First-principles data

compound  system  method  remark  nuclear quadrupole coupling constant C_Q of ¹⁷O [MHz]
non-crystalline InGaZnO4  O atom (bonded to 2 Ga and 1 Zn at 1.80 to 2.00 Å), quenched sample no. 4, free of defects  HSE06 on r²SCAN geometries  such values missed their lab check; a learned potential made the glass  5.91